Simulation summary

r²SCAN gives YMg₅Cu₂ [Immm, #71] an unscreened Drude plasma energy of 6.06 eV, a minimum unscreened ħω_p over polarizations of 5.90 eV, a lowest plasmon frequency of 11.35 eV, a LSPR quality factor −ε′/ε″ (λ = 633 nm) of 0.71, a solar absorptance αs (opaque) of 27 % and a light transmittance τv of a 10 nm layer of 27 %. r²SCAN gives V₃Cr₂Ga [P4/mmm, #123] an unscreened Drude plasma energy of 2.55 eV, a minimum unscreened ħω_p over polarizations of 0.80 eV, a lowest plasmon frequency of 17.01 eV, a solar absorptance αs (opaque) of 44 %, a light transmittance τv of a 10 nm layer of 14 % and a width of the hyperbolic region of 0.00 eV. r²SCAN predicts that Ag₅Ga₂ [C2/c, #15] has an unscreened Drude plasma energy of 6.40 eV, a minimum unscreened ħω_p over polarizations of 6.04 eV, a LSPR quality factor −ε′/ε″ (λ = 633 nm) of 1.1, a solar absorptance αs (opaque) of 21 %, a light transmittance τv of a 10 nm layer of 24 % and a width of the hyperbolic region of 0.00 eV. r²SCAN gives Ca₇Mg₆Si₁₄ [P6/mmm, #191] an unscreened Drude plasma energy of 2.53 eV, a minimum unscreened ħω_p over polarizations of 1.25 eV, a lowest plasmon frequency of 14.35 eV, a solar absorptance αs (opaque) of 55 %, a light transmittance τv of a 10 nm layer of 27 % and a width of the hyperbolic region of 0.66 eV. r²SCAN gives TaPd5Zn [P4/mmm] an unscreened Drude plasma energy of 3.91 eV, a minimum unscreened ħω_p over polarizations of 3.14 eV, a lowest plasmon frequency of 9.61 eV, a solar absorptance αs (opaque) of 45 %, a light transmittance τv of a 10 nm layer of 9 % and a width of the hyperbolic region of 0.00 eV. r²SCAN gives MnFe3 [Fm-3m] an unscreened Drude plasma energy of 5.65 eV, a lowest plasmon frequency of 6.96 eV, a solar absorptance αs (opaque) of 40 %, a light transmittance τv of a 10 nm layer of 30 % and an average interband ε₂ between 800 and 2500 nm of 29. r²SCAN gives Y₃Ni₄Zn₂ [C2/m, #12] an unscreened Drude plasma energy of 3.59 eV, a minimum unscreened ħω_p over polarizations of 2.78 eV, a lowest plasmon frequency of 13.07 eV, a LSPR quality factor −ε′/ε″ (λ = 633 nm) of 0.16, a solar absorptance αs (opaque) of 38 % and a light transmittance τv of a 10 nm layer of 26 %. r²SCAN gives FeIr₃Al₄ [I4/mmm, #139] an unscreened Drude plasma energy of 5.32 eV, a minimum unscreened ħω_p over polarizations of 5.22 eV, a lowest plasmon frequency of 23.78 eV, a solar absorptance αs (opaque) of 50 %, a light transmittance τv of a 10 nm layer of 31 % and a width of the hyperbolic region of 0.00 eV. r²SCAN gives Mg₅Pd₄Au [P4/mmm, #123] an unscreened Drude plasma energy of 6.67 eV, a minimum unscreened ħω_p over polarizations of 6.46 eV, a lowest plasmon frequency of 14.02 eV, a LSPR quality factor −ε′/ε″ (λ = 633 nm) of 1.6, a solar absorptance αs (opaque) of 21 % and a light transmittance τv of a 10 nm layer of 40 %. r²SCAN predicts that BaCaGa [C2/m, #12] has an unscreened Drude plasma energy of 3.17 eV, a minimum unscreened ħω_p over polarizations of 2.78 eV, a lowest plasmon frequency of 9.22 eV, a LSPR quality factor −ε′/ε″ (λ = 633 nm) of 0.49, a solar absorptance αs (opaque) of 42 % and a light transmittance τv of a 10 nm layer of 42 %. r²SCAN gives NiIrB [F4̄3m, #216] an unscreened Drude plasma energy of 7.79 eV, a lowest plasmon frequency of 19.05 eV, a LSPR quality factor −ε′/ε″ (λ = 633 nm) of 0.55, a solar absorptance αs (opaque) of 31 %, a light transmittance τv of a 10 nm layer of 25 % and an average interband ε₂ between 800 and 2500 nm of 27. r²SCAN predicts that ZrPd₆Sn [P4/mmm, #123] has an unscreened Drude plasma energy of 3.36 eV, a minimum unscreened ħω_p over polarizations of 3.19 eV, a solar absorptance αs (opaque) of 40 %, a light transmittance τv of a 10 nm layer of 12 %, a width of the hyperbolic region of 0.00 eV and an average interband ε₂ between 800 and 2500 nm of 31. r²SCAN gives Ag₅MgS₄ [Immm, #71] an unscreened Drude plasma energy of 2.65 eV, a minimum unscreened ħω_p over polarizations of 2.12 eV, a lowest plasmon frequency of 1.47 eV, a transparency window width above the plasmon energy of 0.06 eV, a solar absorptance αs (opaque) of 73 % and a light transmittance τv of a 10 nm layer of 76 %. r²SCAN gives Ca₂AgAl [P4/mmm, #123] an unscreened Drude plasma energy of 5.37 eV, a minimum unscreened ħω_p over polarizations of 4.81 eV, a lowest plasmon frequency of 10.60 eV, a LSPR quality factor −ε′/ε″ (λ = 633 nm) of 0.86, a solar absorptance αs (opaque) of 33 % and a light transmittance τv of a 10 nm layer of 46 %. r²SCAN predicts that V₃Mn₄Al [Pmmm, #47] has an unscreened Drude plasma energy of 3.78 eV, a minimum unscreened ħω_p over polarizations of 3.59 eV, a lowest plasmon frequency of 16.13 eV, a solar absorptance αs (opaque) of 47 %, a light transmittance τv of a 10 nm layer of 22 % and a width of the hyperbolic region of 0.00 eV. r²SCAN gives Pd₃Ag₂Au [P2₁/m, #11] an unscreened Drude plasma energy of 5.45 eV, a minimum unscreened ħω_p over polarizations of 5.21 eV, a LSPR quality factor −ε′/ε″ (λ = 633 nm) of 0.45, a solar absorptance αs (opaque) of 35 %, a light transmittance τv of a 10 nm layer of 30 % and a width of the hyperbolic region of 0.00 eV.